[PBEsol + transition-state theory with r2SCAN vibrations] single silicon atom adsorbed on the Si/W-terminated (110) facet of C11b-structured WSi2, surface reconstruction not considered (remark: the same calculation in r2SCAN missed its lab check on pure metals' adatoms; this ideal face wouldn't be stable in equilibrium): log10 of the defect's own diffusion coefficient in cm²/s at 300 °C (across [-110]) = -7.1
[RPBE + transition-state theory with r2SCAN vibrations] Si adatom on MoSi2(103) (C11b, Mo/Si-terminated), surface reconstruction not considered (remark: the same calculation in r2SCAN missed its lab check on pure metals' adatoms; this ideal face wouldn't be stable in equilibrium): log10 of the defect's own diffusion coefficient in cm²/s at 300 °C (along [010]) = -7.5